DFT results

Formula	Case	Functional	Remark	Nuclear quadrupole interaction constant C_Q(¹¹⁵In) [MHz]
InGaZnO<sub>4</sub> in the amorphous phase	In atom (bonded to 6 O at 2.14 to 2.32 Å), quenched structure 2, no defects	HSE06 on r2SCAN geometries	such values missed their lab check, which had only other elements; a learned potential made the glass	-82